First-principles data

Cs2NaSbCl6 double perovskite (space group Fm-3m) was studied in DFT-HSE06, where its calculated energy gap equals 3.9 eV.
Within DFT-r2SCAN, orthorhombic Ga2MnCu3Se6 (space group #43) is found to have a Cu 3d partial density of states at the Fermi level per eV per Cu atom of 0.36, a Mn 3d partial density of states at the Fermi level per eV per Mn atom of 0.18, a Ga 4s partial density of states at the Fermi level per eV per Ga atom of 0.006, a Ga 4p partial density of states at the Fermi level per eV per Ga atom of 0.023 and a Se 4p partial density of states at the Fermi level per eV per Se atom of 0.26.
Within r²SCAN+rVV10, monoclinic YKGeS4 (space group #4) is found to have a n(S 3p) per atom summed over filled states of 4.7 and an occupied S 3p band center relative to the valence band maximum of -1.81 eV.
HgBiAs (space group R3m) was studied in r²SCAN+rVV10, where its modulus of the arsenic nuclear quadrupole coupling e²Qq/h equals 5.22 MHz and its highest nuclear quadrupole resonance frequency of arsenic equals 2.61 MHz.
Within DFT-r2SCAN, orthorhombic IrLi2Cl6 (space group #58) is found to have a Nv at 300 K of 2.3e+20 cm^-3, an energy separation to the next valence band of the same spin of 0.00 eV and an energy spacing ΔE between the α- and β-spin valence-band tops of 0.13 eV.
K2PbHgBr6 (space group R3) was studied in r²SCAN + SOC, where its spin splitting of the valence band equals 0.00 meV, its spin-splitting coefficient αVB equals 0.08 eV Å, its magnitude of the conduction-band spin splitting equals 0.00 meV and its conduction-band spin-splitting coefficient α equals 0.09 eV Å.
Within DFT-r2SCAN, monoclinic Pd8MnTa2 (space group #12) is found to have a density of electronic states at εF of 0.53 per eV per atom.
Within DFT-r2SCAN, Sr4CuIn3 (space group Pmm2) is found to have a bulk modulus K of 26 GPa.
Within r²SCAN+rVV10, C8H8O2S2 (space group P-1) is found to have a ΔE_hull of 216 meV atom⁻¹, a cohesive energy per atom of 4.78 eV/atom and a density of 1.66 g/cm3.
hexagonal IrMg2Sb (space group #194) was studied in DFT-r2SCAN, where its heat of formation equals -0.5 eV/atom.
Within DFT-r2SCAN, monoclinic PdNi3TiHf2As4 (space group #6) is found to have a bulk modulus K of 145 GPa.
orthorhombic SnAg2EuSe4 (space group #23) was studied in r²SCAN+rVV10, where its occupied Sn 5s band center relative to the valence band maximum equals -9.45 eV, its n(Sn 5p) per atom summed over filled states equals 2.1, its n(Se 4p) per atom summed over filled states equals 4.7 and its occupied Se 4p band center relative to the valence band maximum equals -3.85 eV.
Hg3SbBr (space group R-3c) was studied in r²SCAN+rVV10, where its Hg–Sb nearest-neighbor distance equals 2.82 Å and its Hg–Br nearest-neighbor distance equals 3.08 Å.
monoclinic C6H8Ag5N3O11S2 (space group #12) was studied in DFT-r2SCAN, where its band gap Eg neglecting spin-orbit coupling (r2SCAN) equals 2.38 eV.
monoclinic GaZn4Ag (space group #15) was studied in DFT-r2SCAN, where its Ag-site Vzz equals 3.34 ×10²¹ V/m², its quadrupole asymmetry parameter for silver equals 0.42, its Ga-site Vzz equals 5.65 ×10²¹ V/m², its quadrupole asymmetry parameter for gallium equals 0.03, its modulus of the gallium nuclear quadrupole coupling e²Qq/h equals 23.4 MHz and its highest nuclear quadrupole resonance frequency of gallium equals 11.7 MHz.
Within DFT-r2SCAN, Pd2Cu3Zn (space group C2/m) is found to have a heat of formation of -0.2 eV/atom.